First-principles data

[Ru(C3H10N2)(H2O)4]3+ cation in aqueous media, octahedral, doublet, ligand bound by 2 amine N; ligand, in any protonation state: 1,3-diaminopropane
functional: B3LYP-D4/C-PCM with no outer waters
O–H bond length for the most positively charged H: 0.974 Å
zero-point energy correction: 654.8 kJ mol⁻¹
coordination number of Ru: 6

gaseous Sb(NH2), name: amidoantimony
functional: CCSD(T)//ωB97X-D3(BJ)
remark: not checked against measurements; a ground state's spin is unsure
vertical ionization energy: 7.50 eV
first adiabatic ionization energy: 7.32 eV
electron affinity (vertical): 0.87 eV
adiabatic electron affinity (AEA): 0.96 eV

layered hexagonal (held flat) GaN with Lu on 16.7% of the cation sites, clamped to the wurtzite phase's (0001) plane at +1% biaxial strain, one quasi-random Ga40Lu8N48 cell
functional: r2SCAN+rVV10
remark: not checked against measurements
energy above the wurtzite film: 405.5 meV per formula unit

4H-carborundum in No. 186, B-vacancy pair (B_Si–V_C), at the h site of C and the k site of Si, spin moment 1 μB in charge state 0 and 0 μB in charge state -1
functional: r²SCAN
remark: such energies were too low in their lab check
optical ionization energy (vertical) for electron detrapping from charge -1: 0.80 eV
E_em^vert (h⁺ capture, initial q = -1): 1.81 eV